crystal	case	functional	remark	log10(r_net / s⁻¹) per site at 150 °C, competing reactions neglected	log10(r_net / s⁻¹) per site at 250 °C, competing reactions neglected	log10(r_net / s⁻¹) per site at 350 °C, competing reactions neglected
amorphous HfO₂ with 6.7 OH per 100 Å² of surface	reaction [C4H7O2]* + Hf(NMe2)4 → NMe2* + [C4H7O2]Hf(NMe2)3* (Hf(NMe2)4 = tetrakis(dimethylamido)hafnium) at a full inhibitor layer of butanoic acid (bound by nPrCOOH + OH* → C4H7O2* + H2O; 5.0 per nm²), less one molecule per cell,, at a gas pressure of 10 Pa, in a 1.19 nm² simulation cell	transition-state theory on optB88-vdW//r2SCAN+rVV10	not checked against measurements; a higher saddle may lie on the way; from a constrained structure, not a true saddle; one patch of a glass that a learned potential made; the product can fall back, so it assumes a further step that takes 1 s; with estimated vibrations	-41.4	-37.5	-34.8